According to GGA-PBE, a nanosheet of Hf1 S1 Te1 (double layer, interlayer rotation 180°, Te at the S top site) (remark: doubtful) has a work function of 4.9 eV.
According to PET-MAD-S 1.6+D3(BJ) (machine-learned potential), a sheet of AsSbSe2Te (two layers, turned 180°, Se over Te) has a binding energy of the two layers of 0.359 J/m².
At the GGA-PBEsol level, Heusler Cu2MnIn shows a formation energy of 0.1 eV per atom.
According to rSCAN, 4H-Ag (P63/mmc) (remark: doubtful) has a density of states within about 0.4 eV of the Fermi level of 0.264 states/eV per atom.
At the optB88-vdW level, a nanosheet of S2 W1 (double layer, interlayer rotation 180°, S–S eclipsed across the interface) shows an ionization potential of 5.8 eV.
At the GGA-PBEsol level, ordered In0.5Ga0.5Sb (P3m1) (superlattice, 3/3 stacking) shows a density of 5.654 g/cm³, a mean distance to the nearest neighbour of 2.713 Å, a lattice constant a of 4.448 Å, a lattice constant c of 22.01 Å, a mean distance from Ga to its 4 nearest neighbours of 2.689 Å and a mean distance from In to its 4 nearest neighbours of 2.781 Å.
At the GGA-PBEsol level, Ag1 Al1 (P4/nmm) shows a calculated band gap of 0.0 eV.
At the PET-MAD-S 1.6 (machine-learned potential) level, Ag1 Sn1 Y1 (P63mc) shows a formation energy of -0.7 eV per atom.
According to GGA-PBEsol, C4 Si1 Sn1 Ta2 (P3m1) (superlattice, 2/2 stacking) has a calculated band gap of 0.0 eV.
At the r²SCAN level, Co2 Ge3 Ni2 Si1 (Pm) (superlattice, 1/1 stacking) shows a formation energy of -0.2 eV per atom.
At the PBE+D3(BJ) level, a nanosheet of S2 Si1 Ta2 (double layer, interlayer rotation 180°, S–S eclipsed across the interface) shows a density of states within about 0.2 eV of the Fermi level of 0.346 states/eV per atom and a binding energy of the two layers of 0.383 J/m².
At the GGA-PBEsol level, Co1 Cu2 Ni2 Rh1 (P3m1) (superlattice, 2/2 stacking) shows a density of states within about 0.4 eV of the Fermi level of 1.147 states/eV per atom, a spin polarisation near the Fermi level of -44.63 % and a largest spin moment on one atom of 1.622 μB.